DFT results

BaHgBO3 in C2/m by r2SCAN+rVV10 => lowest optical phonon frequency at Γ 43 1/cm, wavenumber of the highest vibrational mode at the Brillouin zone center with TO–LO splitting 1345 1/cm